DFT results

ordered YCu2Sn0.5Ge1.5 (P-4m2) / r2SCAN / calculated band gap with spin-orbit coupling: 0.00 eV